Computed values

Ag2Al2Y [P4/nmm]; DFT (r2SCAN); second-order elastic constant C11: 124 GPa; second-order elastic constant C12: 64.0 GPa; second-order elastic constant C13: 83.1 GPa; second-order elastic constant C33: 115 GPa; second-order elastic constant C44: 42.2 GPa; second-order elastic constant C66: 40.1 GPa
CLa6N2O3 [C2/m]; DFT (r2SCAN); second-order elastic constant C44: 75.6 GPa; second-order elastic constant C55: 61.0 GPa; second-order elastic constant C66: 62.1 GPa; second-order elastic constant C15: 10.1 GPa; second-order elastic constant C25: -2.8 GPa; second-order elastic constant C35: 0.8 GPa
YMg4Co [Pmma]; DFT (r2SCAN); second-order elastic constant C11: 72.1 GPa; second-order elastic constant C12: 46.8 GPa; second-order elastic constant C13: 25.6 GPa; second-order elastic constant C22: 64.8 GPa; second-order elastic constant C23: 34.4 GPa; second-order elastic constant C33: 94.7 GPa
Ni4Pd4Rh [I4/mmm]; DFT (r2SCAN); second-order elastic constant C11: 284 GPa; second-order elastic constant C12: 143 GPa; second-order elastic constant C13: 166 GPa; second-order elastic constant C33: 251 GPa; second-order elastic constant C44: 112 GPa; second-order elastic constant C66: 55.9 GPa
Y3MgAu4 [R-3m]; DFT (r2SCAN); second-order elastic constant C11: 126 GPa; second-order elastic constant C12: 80.3 GPa; second-order elastic constant C13: 60.7 GPa; second-order elastic constant C33: 131 GPa; second-order elastic constant C44: 19.8 GPa; second-order elastic constant C14: 10.0 GPa
IrSi2Y2 [C2/m]; DFT (r2SCAN); second-order elastic constant C46: 1.0 GPa
MnO7Sc3 [P21]; r2SCAN+U; second-order elastic constant C11: 312 GPa; second-order elastic constant C12: 126 GPa; second-order elastic constant C13: 115 GPa; second-order elastic constant C22: 340 GPa; second-order elastic constant C23: 119 GPa; second-order elastic constant C33: 308 GPa
CuPdSrZn2 [Imm2]; DFT (r2SCAN); second-order elastic constant C11: 97.3 GPa; second-order elastic constant C12: 40.0 GPa; second-order elastic constant C13: 69.5 GPa; second-order elastic constant C22: 97.0 GPa; second-order elastic constant C23: 66.6 GPa; second-order elastic constant C33: 94.7 GPa